Simulation summary

## interstitial H atom in the vicinity of the a-HfO2/a-InGaZnO4 interface, 5.8 Å into the amorphous InGaZnO4 from interface 1, bonded to 1 O at charge +1, bonded to 1 Ga + 1 In + 1 Zn at charge -1, Fermi level at the VBM of amorphous InGaZnO4, against H2 molecules
HSE06 results
remark: one site in one model; its depth differs with its charge; not checked against measurements
E_f (q = -1): 3.75 eV

## an O vacancy near the interface of amorphous ZrO2 on amorphous SiO2, 3.0 Å into the amorphous ZrO2 from interface 2, at a site bonded to 4 Zr, Fermi level at the VBM of amorphous ZrO2, against O2 molecules
r2SCAN results
remark: one site in one model; not checked against measurements
E_f (q = +1): 2.45 eV
E_f (q = 0): 6.05 eV